Calculated properties

| Compound | Space group | Functional | Volume-normalized absorption cross section of a small nanosphere in water (400–700 nm) [μm²/μm³] | Volume-normalized absorption cross section of a small nanosphere in water (700–1350 nm) [μm²/μm³] |
|---|---|---|---|---|
| Sc2Ni6Si | C2/m, monoclinic | r²SCAN | 16 | 4.2 |
| CaLaPd8B2 | P6/mmm, hexagonal | r²SCAN | 17 | 6.3 |
| ThCoBN | P4/nmm, tetragonal | r²SCAN | 16 | 8.5 |
| CoCu2Al3 | P4/mmm | r²SCAN | 13 | 5.5 |
| SrNiGe2Si | I4mm, tetragonal | r²SCAN | 13 | 6.0 |
| Zn3Ga | P21/m, monoclinic | r²SCAN | 5.5 | 2.6 |
| NiPdGa | P4/nmm, tetragonal | r²SCAN | 18 | 7.3 |
| Sc3ZrC2S2 | P3m1, trigonal | r²SCAN | 12 | 6.6 |
| Zn4Al3 | P-1, triclinic | r²SCAN | 5.7 | 0.61 |
| Li4RhIrGa2 | P-4m2, tetragonal | r²SCAN | 22 | 4.4 |
| Ta6NbPd | Cmmm | r²SCAN | 15 | 2.9 |
| LaRhPdP2 | P4/nmm, tetragonal | r²SCAN | 17 | 7.9 |
| YMgIr | P-62m, hexagonal | r²SCAN | 15 | 4.0 |
| Ba2La3Se6 | C2/m | r2SCAN+rVV10 | 1.8 | 2.8 |
| ZrPd2In2 | Pmmn | r²SCAN | 16 | 5.6 |
| MgNi6As4 | P-6m2, hexagonal | r²SCAN | 17 | 6.7 |